Calculated properties

HSE gives a (001) slab of platinum copper antimonide Pt₆Cu₅Sb (about 12 Å thick (on the ordered crystal's own axes)) a work function of 5.05 eV.
r2SCAN+rVV10+SOC predicts that Sn on the Si site in trigonal scandium copper zinc silicide Sc₃CuZn₃Si₂ in P31m (1 in 6) (remark: doubtful: it includes the strain energy of another functional's geometry) has a substitution energy of 0.77 eV.
r²SCAN gives a (1 0 0)-oriented orthorhombic intermetallic CaAuGa surface in Imm2 (9.0 Å film) a density of states within about 0.2 eV of the Fermi level of 0.470 states/eV per atom.
SevenNet-l3i5 (machine-learned potential) predicts that a neutral Mg-site vacancy in tetragonal intermetallic BaMg₂AgIn in I4mm (45-atom cell, from the pure elements) has a formation energy of 0.77 eV.
HSE predicts that Cl on the Se site in a sheet of Ta₂PtS₄Se₂ (1 in 10) (remark: doubtful: it includes the strain energy of another functional's geometry) has a substitution energy of -0.17 eV.
GGA-PBEsol gives In substituting for Mg in MgLaNi2As2 in C2/m (1 in 4) a density of states within about 0.4 eV of the Fermi level of 0.460 states/eV per atom.
rMS-RPBEl gives cubic intermetallic ScCoNiGa in F-43m a density of states within about 0.4 eV of the Fermi level of 0.347 states/eV per atom, a spin polarisation near the Fermi level of 49.58 % and a largest spin moment on one atom of 1.126 μB.
r²SCAN predicts that Re on the Si site in zinc-blende silicon carbide (1 in 27) has a lattice constant a of 4.372 Å, a mean distance from the doped site to its 4 nearest neighbours of 1.994 Å and a change in volume per atom of 1.095 %.